{"compound": "bare NiSi(010), in the setting Pnma, whose b is the shortest axis versus amorphous SiO2 with 4.1 OH per nm²", "system": "initial uptake of HfCl4 after the inhibitor (dimethylamino)trimethylsilane (100 Pa; a layer with a one-molecule gap in each cell wherever it stays, which leaves NiSi(010) with none), precursor partial pressure 10 Pa", "method": "transition-state theory on r2SCAN+rVV10 (no better than guessing on published processes)", "remark": "this method missed its lab check on sticking probabilities; first steps on ideal surfaces, not a film's selectivity; one patch of a glass that a learned potential made; the slab has a lower form; this approach missed its lab check on selectivity; uptake on NiSi(010) may be too high; uptake on SiO2 may be too high", "orders of magnitude in uptake-rate ratio, NiSi(010) over SiO2, at 150 °C": 1.5, "orders of magnitude in uptake-rate ratio, NiSi(010) over SiO2, at 250 °C": 2.0}